Computed values

rhombohedral GeTiSn2O8 (R3m) by WC (remark: doubtful: it includes the strain energy of another functional's geometry) -> energy of mixing from GeTi3O8 and GeSn3O8 in the R3m structure -19.79 meV/atom